DFT results

Crystal; Symmetry; Case; Theory; Result
ScTi₃N₄; Pm3̄m; spin-orbit: if heavy; DFT-r2SCAN; "phonon-limited resistivity at 300 K along the best direction in r2SCAN, with any correction for spin-orbit coupling 18.79 μΩ cm; ratio of the highest to the lowest resistivity by direction in r2SCAN, with any correction for spin-orbit coupling 1.00; phonon-limited resistivity at 77 K by Ziman's formula 1.53 μΩ cm; rise of the phonon-limited resistivity with temperature at 300 K in r2SCAN, with any correction for spin-orbit coupling 0.433 % per K; Drude lifetime of the electrons at 300 K in r2SCAN, with any correction for spin-orbit coupling 5.6 fs; plasma energy in r2SCAN, with any correction for spin-orbit coupling 6.79 eV"
NbRu3RhGa3; R-3m; spin-orbit: if heavy; DFT-r2SCAN; "phonon-limited resistivity at 300 K along the best direction in r2SCAN, with any correction for spin-orbit coupling 11.71 μΩ cm; ratio of the highest to the lowest resistivity by direction in r2SCAN, with any correction for spin-orbit coupling 1.01; phonon-limited resistivity at 77 K by Ziman's formula in r2SCAN, with any correction for spin-orbit coupling 1.59 μΩ cm; rise of the phonon-limited resistivity with temperature at 300 K in r2SCAN, with any correction for spin-orbit coupling 0.370 % per K; Drude lifetime of the electrons at 300 K in r2SCAN, with any correction for spin-orbit coupling 23.7 fs; plasma energy in r2SCAN, with any correction for spin-orbit coupling 4.20 eV"
YZr₅N₄; C2/m; -; DFT-r2SCAN; phonon-limited resistivity at 300 K along the best direction in r2SCAN, with any correction for spin-orbit coupling 29.33 μΩ cm
Cu3Al; C2/m; -; DFT-r2SCAN; phonon-limited resistivity at 300 K along the best direction in r2SCAN, with any correction for spin-orbit coupling 4.18 μΩ cm